First-principles data

crystal; symmetry; case; experiment; functional; remark; calculated band-gap energy [eV]
FeTaO4 (iron(III) tantalate); F222; -; -; SOGGA11-X; -; 5.81
Pb4HgS2Se3; R3m; -; -; vdW-DF2; -; 0.24
RhMo; P2/m; -; RhMo (phase not stated): band gap = 0 eV (a metal, no gap); GGA-PBEsol; -; 0.00
CsVOBrCl3; P1; +2% biaxial strain in the (100) plane; -; r²SCAN+D3(BJ); -; 1.22
TaPt2; Cmcm; +3% shear strain between [001] and [100]; -; HSE; -; 0.00
In4BSb5; Imm2; +0.5% biaxial strain in the (001) plane; -; HSE03; -; 0.00
MgZnS2; I41/amd; on the lattice of MgCdS2; -; GGA-PBEsol; -; 0.81
CaClI; C2/m; -; -; evGW0@r²SCAN; -; 6.95
Ga6AsP3Sb2; P1; -; -; HSE12s; -; 1.37
LuAlSi2; P-3m1; -; -; HISS; -; 0.00
Sn2CdPbSe4; Pmmm; -; -; HSE; -; 0.00
BiSb3S4Te2; Cm; -; -; HISS; -; 1.06
Al2ScCNO; R-3m; +3% strain along [11-20], no Poisson relaxation; -; DFT-LDA; doubtful: the gap is so narrow that the bands may be crossed or inverted; 0.09
Sc3P2Se; Immm; in the Sc3As2Se lattice; -; HSE; -; 0.00
ZnPb2Cd2Se5; R3m; -; -; GGA-PBEsol; -; 0.60
AlLa4Mg; P4/mmm; -; -; GGA-PBEsol; -; 0.00
A15 Mo3Sn; Pm-3n; -3% biaxial strain in the (001) plane, other dimensions held; -; GGA-PBEsol; -; 0.00
SrBaSe2O8; R-3; -; -; HISS+SOC; -; 7.42
YLuPAsO8; I-4m2; on the lattice of YLuVAsO8; -; GGA-PBEsol; -; 3.93
MgK2GeSe4; I-42m; (110) in-plane biaxial strain of +1.2%; -; RS-DDH; -; 3.41
AlIn4P4As; Imm2; (010) in-plane biaxial strain of +3%; -; r²SCANh; -; 1.29
chalcopyrite copper indium sulfide; -; -; band gap = 1.5 eV (chalcopyrite); HISS; -; 1.69
As2Sb2S3Se3; R3m; -; -; HSE06+D3(BJ); -; 0.70
Hg2Cd3S5; R3m; -3% strain along [0001], no Poisson relaxation; -; CAM-B3LYP; -; 3.67
PbZrTeSe6; Cm; -; -; HSE; -; 0.00
SnInIr2; P4/mmm; -; -; HSE; -; 0.00
SnCd2SSe2; P3m1; in the Cd2ZnSSe2 lattice; -; HSE03; -; 0.89
orthorhombic cesium tin bromide; Pnma; -; -; HSE; -; 3.19
LiAlTe2 (lithium aluminum telluride); P-3m1; -; -; DFT-LDA; -; 0.49
InZnAgS3; Cm; -; -; sX-LDA; -; 1.29
Zn2STe; P3m1; +1% uniaxial deformation along [11-20]; unstrained ZnS0.5Te0.5 (alloy): band gap = 2.36 eV; HSE; -; 1.28
YNaSeTe; I2_12_12_1; (001) in-plane biaxial strain of -1.6%; -; vdW-DF-C09; -; 2.41